Computed values

Formula	Space group	Case	Theory	off-center displacement of F [angstrom]
BN	F4̄3m, no. 216	F(N), charge state q = 0	r2SCAN	0.21
4H-SiC	P63mc	F on C's site, 4H polytype, hexagonal (h) C site, neutral, 1 unpaired electron, F relaxed off the site	r2SCAN	0.76
zinc-blende GaP	-	F(P), net charge +2, off-centre F in the optimised geometry	r2SCAN	0.67